Computed values

TiMnFe4 (F-43m), +2.25% shear strain between [001] and [110] by r2SCAN (remark: doubtful) → near-Fermi-level density of states (DOS, window half-width ≈ 0.2 eV) 0.424 states/eV per atom, spin polarisation of the electronic states near the Fermi level 38.22 %, maximum spin magnetic moment on a single atom 3.598 Bohr magnetons
Fe₂Pt₇ intermetallic (P3̄1m) by MS2 → near-Fermi-level density of states (DOS, window half-width ≈ 0.2 eV) 0.814 states/eV per atom, spin polarisation of the electronic states near the Fermi level -21.04 %, maximum spin magnetic moment on a single atom 3.251 Bohr magnetons
MoPd₄Ag intermetallic (Pmmm), -1.2% biaxial strain parallel to (010) by optPBE-vdW → near-Fermi-level density of states (DOS, window half-width ≈ 0.2 eV) 0.627 states/eV per atom, strain energy 3.006 meV/atom, ⟨σ_∥⟩ (tension positive) -2.591 GPa
TaMoRh₈ intermetallic (Cmmm), +2% biaxial strain parallel to (001) by HSE06 → near-Fermi-level density of states (DOS, window half-width ≈ 0.2 eV) 0.678 states/eV per atom, strain energy 12.89 meV/atom, ⟨σ_∥⟩ (tension positive) 7.041 GPa
RhCu2Al4 (Cmmm), -1% biaxial strain in the (001) plane by optB86b-vdW → near-Fermi-level density of states (DOS, window half-width ≈ 0.2 eV) 0.246 states/eV per atom
ZrCoNi intermetallic (Cmcm) by LDA → near-Fermi-level density of states (DOS, window half-width ≈ 0.2 eV) 0.891 states/eV per atom
ScTa₂In₄ intermetallic (I4/mmm) by HSE06 → near-Fermi-level density of states (DOS, window half-width ≈ 0.2 eV) 0.339 states/eV per atom
Ta₄CoAl₃ intermetallic (Cm) by PBEsol → near-Fermi-level density of states (DOS, window half-width ≈ 0.2 eV) 0.843 states/eV per atom, spin polarisation of the electronic states near the Fermi level -5.01 %, maximum spin magnetic moment on a single atom 0.478 Bohr magnetons
Hg₃Pb₂S₂Te₃ (Imm2), at 6 gigapascals by GAM → near-Fermi-level density of states (DOS, window half-width ≈ 0.2 eV) 0.279 states/eV per atom
Rh3Pt5 (I-4m2) by PBEsol → near-Fermi-level density of states (DOS, window half-width ≈ 0.2 eV) 1.764 states/eV per atom
Mo₂Ni intermetallic (I4/mcm), in the Nb₂Ni lattice by r2SCAN → near-Fermi-level density of states (DOS, window half-width ≈ 0.2 eV) 1.038 states/eV per atom
PtVMoS6 (Cm), on the lattice of PtVMoSe6 by rev-vdW-DF2 → near-Fermi-level density of states (DOS, window half-width ≈ 0.2 eV) 0.443 states/eV per atom
Co4PtPd2Ni3 (P4mm) by AM05 → near-Fermi-level density of states (DOS, window half-width ≈ 0.2 eV) 1.341 states/eV per atom, spin polarisation of the electronic states near the Fermi level -70.68 %, maximum spin magnetic moment on a single atom 1.822 Bohr magnetons
tantalum molybdenum selenide TaMo₂Se₆ (Cm) by rev-vdW-DF2 → near-Fermi-level density of states (DOS, window half-width ≈ 0.2 eV) 0.417 states/eV per atom
SmB₅C (P4mm) by HSE12s → near-Fermi-level density of states (DOS, window half-width ≈ 0.2 eV) 0.100 states/eV per atom, spin polarisation of the electronic states near the Fermi level 0.46 %, maximum spin magnetic moment on a single atom 5.702 Bohr magnetons
copper(II) bromide (C2/m) by rev-vdW-DF2 → near-Fermi-level density of states (DOS, window half-width ≈ 0.2 eV) 0.664 states/eV per atom, Fermi-surface average of v_F 3.546 10⁵ m/s